cubic Fe in No. 229, under (123)[11-1] shear, all other stress components relaxed / PBEsol / minimum Fe–Fe distance at maximum stress among atoms that are neighbors in the unstrained crystal 2.39 Å / d_max(Fe–Fe) at peak stress over the neighbour pairs of the undeformed lattice 3.06 Å
rock-salt ZrN in Fm-3m, Cu on Zr's site next to a vacancy of Zr, in the lowest form on its migration path / r2SCAN (remark: not checked against measurements) / relaxation volume -1.1 Å3